We ran r2SCAN meta-GGA on trigonal TaCo3Ga2 (P-3m1) and found that its maximum local magnetic moment is 0.91 μ_B, its magnetisation μ0M is 0.32 T, its absolute spin polarisation at the Fermi level is 47 % and its energy by which FM order is favored over the best competing order is 49 meV per magnetic atom.
We ran r2SCAN meta-GGA on hexagonal Hf2ZnN (P6_3/mmc) and found that its density is 11.66 g/cm³, its energy relative to the most stable decomposition products is 96 meV/atom, its E_coh per atom is 5.79 eV atom⁻¹ and its D(EF) is 0.37 per eV per atom.